an isolated pair of neutral Xe and Bi atoms, lowest electronic state found, spin-unrestricted; scalar-relativistic r²SCAN; twice the total spin projection (2S_z) at 1.8 Å 1; twice the total spin projection (2S_z) at 2 Å 1; twice the total spin projection (2S_z) at 2.2 Å 1; twice the total spin projection (2S_z) at 2.4 Å 1; twice the total spin projection (2S_z) at 2.6 Å 1; twice the total spin projection (2S_z) at 2.8 Å 3